Calculated properties

Task: estimate the DFT (r2SCAN) result for the (10-10) surface of V3Mo3Si2 (space group R32) (9.7 Å film).
Answer: γ_surf 2.98 J m-2